{"compound": "cassiterite (SnO2)", "system": "(Al_Sn + F_O) complex, charge +1, spin 1/2, about Cs symmetry, nucleus: Al with 5 O at 1.85 to 2.04 Å, part of the defect, 2.04 Å from the atom with the most spin", "method": "r²SCAN on HSE06 geometries", "remark": "the isotropic part lacks core polarization", "²⁷Al isotropic hyperfine coupling constant [MHz]": -17.0, "axial part b of the aluminum-27 hyperfine interaction (A∥ = A_iso + 2b) [MHz]": 0.68}
{"compound": "the reaction IrH(PF3)4* → Ir(PF3)4* + H* on Ir(111) precovered with 3.7 N per nm²", "system": "1.61 nm² cell", "method": "RPBE//rev-vdW-DF2", "remark": "this method puts whole depositions too far uphill; an adsorbed state may be short-lived", "reaction energy relative to isolated adsorbed species, without coadsorbate interactions [eV]": 0.54}
{"compound": "zincite (ZnO)", "system": "Os_Zn, net spin 1 μB at charge +3 and 0 μB at charge +2", "method": "HSE", "remark": "such energies were too low in their lab check", "vertical emission energy for radiative electron capture at charge state +3 [eV]": 0.68, "vertical optical transition energy for electron ionization at q = +2 [eV]": 2.39, "classical (Franck-Condon) emission energy for radiative hole capture at charge +2 [eV]": 0.16, "vertical photoionization energy for hole emission from charge state +3 [eV]": 1.86}
{"compound": "Si2H6(ads) → 2 SiH3(ads) on NiSi2(111) (Si-terminated) with a preadsorbed Ni coverage of 15.6 nm⁻²", "system": "1.15 nm² cell", "method": "rev-vdW-DF2", "remark": "the surface itself rearranges", "r‡(Si–Si), breaking bond [Å]": 2.99, "magnitude of the TS imaginary frequency with the slab atoms held fixed [cm⁻¹]": 158, "net atomic Bader charges summed over the adsorbate in the transition state [e]": 0.39, "ZPE difference between transition state and initial state [eV]": -0.07}
{"compound": "amorphous ternary oxide containing gallium and zinc in a mole ratio of 1 to 1", "system": "Ga atom (neighbours O at 1.83, 1.86, 1.86 and 1.87 Å; nearest metal Ga at 2.91 Å; 2.4 Å from the defect) at interstitial H (charge +1; as a hydroxyl; nearest metals Ga at 2.4 Å, Zn at 2.4 Å, Ga at 2.7 Å, Ga at 2.7 Å and Zn at 2.9 Å)", "method": "r²SCAN ΔSCF", "remark": "not checked against measurements; a learned potential made the glass; includes a lasting rearrangement of the glass; without the cell's charged background, about 0.2 eV higher per unit of positive charge", "XPS chemical shift ΔEb of the Ga 2p level relative to its mean in the defect-free film [eV]": 0.50}
{"compound": "amorphous oxide with a metal composition of In:Ga:Zn = 1:2:1", "system": "O atom (bonded to 2 In and 2 Zn; 3.10 Å from the defect) at an O vacancy with one H 3.9 Å away (charge -1; as H on metal; the missing O was bonded to 2 Ga and 1 Zn; the metals nearest to the vacant site are Ga at 1.3 Å, Ga at 2.1 Å, In at 2.1 Å, Ga at 3.3 Å and Ga at 3.4 Å)", "method": "r²SCAN", "remark": "not checked against measurements; a learned potential made the glass; metals trap two of the electrons, and in HSE06 such forms are almost never as stable as charge +1; without the cell's charged background, about 0.2 eV higher per unit of positive charge; with the core hole its sign may differ", "ΔEB(O 1s, initial state) with respect to the pristine-film O average [eV]": -0.28, "O 1s BE shift (initial state only, same atom, defective minus pristine) [eV]": -0.09}
{"compound": "hafnon (HfSiO4)", "system": "(La_Hf + Si_Hf) complex, in its lowest form at each charge", "method": "HSE", "remark": "the supercell may bias an open shell's anisotropy; it may have changed its form; not checked against measurements", "CTL (-1/-2) referenced to the valence band edge, -2% in-plane biaxial strain on (001) [eV]": 6.052}
{"compound": "Cp2MoH2(ads) → CpMoH2(ads) + Cp(ads) on Mo(321) with 10.8 O/nm² preadsorbed", "system": "1.67 nm² cell", "method": "rev-vdW-DF2", "remark": "the saddle has no imaginary mode on a rigid slab", "TS Mo···C distance (bond cleavage) [Å]": 2.89, "net atomic Bader charges summed over the adsorbate in the transition state [e]": -1.21}
{"compound": "otherwise H-terminated Si0.5Ge0.5(001)-(2×1)", "system": "band of the Si-Ge stretch of GeH3 bonded to Si (mixed with the motion of the slab's own bonds; 2 modes per cell) at the reacting site after the step Ge2H6(g) → GeH3* + GeH3* (at the two atoms of one dimer (bare Si and bare Si)), 2.5 nm² cell", "method": "GGA-PBEsol", "remark": "the product may have lower forms", "mean internuclear distance r of the bonds taking part in the stretch [Å]": 2.374}
{"compound": "R3m-structured InGaZnO4 with 7.7×10²⁰ Br atoms per cubic centimeter in place of 1.56% of its O atoms", "system": "crystal with Ga and Zn in separate layers, periodic array of neutral dopants, site beside 1 Ga and 3 Zn, at the undoped r2SCAN lattice, no spin-orbit coupling", "method": "LAK on r²SCAN geometries", "remark": "the same calculation in HSE06 missed its lab check", "calculated dopant-induced band-gap change ΔEg between host-derived band edges [eV]": 0.089}
{"compound": "amorphous oxide with a metal composition of In:Ga:Zn = 1:3:2", "system": "O atom (bonded to 1 In, 1 Ga and 1 Zn; 2.97 Å from the defect) at an O vacancy holding one H (charge -1; as H on metal; the missing O was bonded to 2 In, 1 Ga and 1 Zn; nearest metals Ga at 2.1 Å, In at 2.2 Å, Zn at 2.2 Å, In at 2.4 Å and Zn at 3.2 Å)", "method": "r²SCAN", "remark": "not checked against measurements; a learned potential made the glass; it may ionize in a larger cell; metals trap two of the electrons, and in HSE06 such forms are almost never as stable as charge +1; without the cell's charged background, about 0.2 eV higher per unit of positive charge; with the core hole its sign may differ", "ΔEB(O 1s, initial state) with respect to the pristine-film O average [eV]": -0.43, "O 1s BE shift (initial state only, same atom, defective minus pristine) [eV]": 0.12}
{"compound": "amorphous ZrSiO4", "system": "reaction Si-O + H2 → Si-H + H-O of one molecule with one Si-O bond, lowest found in a search over such bonds", "method": "r²SCAN+rVV10", "remark": "this method missed its lab check on reaction energies; a learned potential made the glass; the search is unsure in glasses with a metal", "overall reaction energy from the free gas molecule and guest-free glass to the product (negative if downhill) [eV]": 0.48}
{"compound": "pristine (111) facet of Al", "system": "ordered monolayer of the thiol C4H10S (R-SH → RS* + ½ H2, R = butyl), 3.63 molecules per nm², 1 per cell", "method": "r²SCAN+rVV10 on rev-vdW-DF2 geometries", "remark": "this kind of calculation missed its lab check; such changes were mostly too negative; a thicker slab binds a little more weakly", "Φ_coated − Φ_uncoated [eV]": -0.92}
{"compound": "wurtzite AlN", "space_group": "P6_3mc", "system": "(Ca_Al + H_i) complex, in its lowest form at each charge", "method": "DD-r²SCAN", "remark": "not checked against measurements", "trap level Et − Ev (+1/0) [eV]": 1.04, "pressure dependence of the (+1/0) level above EV, d(ET − EV)/dP [meV/GPa]": -1, "pressure coefficient of the depth of the (+1/0) charge transition level below the conduction band edge [meV/GPa]": 45}
{"compound": "a-InGaZnO4, initially bare, after adding HCl at 6.0 nm⁻²", "system": "recoil ejection of ZnCl from the surface, kick along the outward normal to the group ZnCl as a whole, which has 1 Zn-O and 2 Zn-Cl bonds to the surface and whose Zn lies 1.76 Å below the highest atom, 1.16 nm² cell at 0 K", "method": "r²SCAN", "remark": "a learned potential made the glass; on a coarse k-mesh that may miss the band edges", "calculated electronic band gap of the surface slab before the recoil impulse [eV]": 2.16}
{"compound": "Hf0.5Zr0.5O2:Er (6.25 cat%) in the monoclinic P21/c phase with compensating V_O on 1.56% of sites", "system": "clamped to the polar phase's (001) plane at 0% biaxial strain, in its own lowest orientation, one quasi-random Hf15Zr15Er2O63 cell", "method": "r²SCAN", "remark": "not checked against measurements", "energy referenced to the polar Pca21 film [meV per formula unit]": -36.6}